Formula; Space group; System; Method; Remark; Result
α-cristobalite SiO2(101) surface with 4.9 single silanol groups/nm²; -; "reaction O-W(NtBu)2(NMe2)* + NH3 → O-W(NtBu)(NH2)(NHtBu)(NMe2)* (addition across a double bond; following O-H* + W(NtBu)2(NMe2)2 → O-W(NtBu)2(NMe2)* + HNMe2; the grafted W is bonded to one O of the surface), calculated in a cell of 1.63 square nanometers"; r2SCAN+rVV10; -; "length of the new H-N bond in the product 1.02 Å; length of the new W-N bond in the product 2.21 Å"
the gas-phase insertion TaCl5 + GeH2 → Ta(GeH2Cl)Cl4; -; -; ωB97X-D3(BJ); the bond is only partly broken in the product; "Hirshfeld charge on the Ta in the product 0.46 e; Hirshfeld charge on the Ge in the product 0.21 e"
gaseous Zn(SiCl3)Cl; -; name: chloro(trichlorosilyl)zinc; binary-encounter-Bethe (BEB) theory on G0W0 levels//ωB97X-D3(BJ); not checked against measurements; "total electron-impact ionization cross section at 12 eV 0.226 Å²; total electron-impact ionization cross section at 15 eV 2.48 Å²; total electron-impact ionization cross section at 20 eV 7.02 Å²; total electron-impact ionization cross section at 30 eV 13.0 Å²; total electron-impact ionization cross section at 50 eV 17.8 Å²; total electron-impact ionization cross section at 70 eV 18.6 Å²"
amorphous InGaZnO4 (cooled at 3 K/ps); -; "Ga atom (bonded to 4 O and 1 H; to 4 O without the defect; 1.95 Å from the defect) at an O vacancy with one H 2.9 Å away (charge -1; as H on metal; the missing O was bonded to 3 In; the metals nearest to the vacant site are In at 1.9 Å, In at 1.9 Å, In at 2.0 Å, Zn at 2.9 Å and Ga at 3.5 Å)"; DFT-r2SCAN; "such values missed their lab check; a learned potential made the glass; metals trap two of the electrons, and in HSE06 such forms are almost never as stable as charge +1; includes a lasting rearrangement of the glass"; "quadrupole coupling C_Q of ⁷¹Ga 6.0 MHz; field-gradient asymmetry η 0.39"
V_O with NH added, near the amorphous ZrO2/amorphous Al2O3 interface; -; 0.1 Å from interface 1 on the amorphous Al2O3 side; DFT-HSE06; "one site in one model; this method missed its lab check"; transition level above valence band of amorphous ZrO2 (+2/0) 1.66 eV
wurtzite GaN; -; Re-on-Ga substitution (Re_{Ga}), charge +2, spin 1, about C3v symmetry, nucleus: N with 1 Re at 1.94 Å and 3 Ga at 2.03 Å, 1.94 Å from the atom with the most spin; DFT-HSE06; -; "isotropic ¹⁴N hyperfine coupling a -1.22 MHz; axial ¹⁴N hyperfine coupling b (A∥ = a + 2b) -1.73 MHz; quadrupole coupling eQVzz/h of ¹⁴N 0.61 MHz; field-gradient asymmetry η 0.00; net spin on the atom (in its Voronoi cell) 0.109 electrons; net p spin on the atom (in its PAW sphere) 0.046 electrons"
alpha-Al2O3; R-3c, rhombohedral; Ta interstitial defect (Ta_{i}), charge 0, spin 1/2, about C1 symmetry, nucleus: Al with 5 O at 1.79 to 2.05 Å, 2.31 Å from the atom with the most spin; r2SCAN on HSE06 geometries; -; "quadrupole coupling eQVzz/h of ²⁷Al -14.6 MHz; net spin on the atom (in its Voronoi cell) 0.008 electrons"
gaseous AlMe2(iPr-amd); -; name: (N,N'-diisopropylacetamidinato)dimethylaluminium; ωB97M-V//ωB97X-D3(BJ); "not checked against measurements; the ion is at best metastable"; anion vertical detachment energy 0.49 eV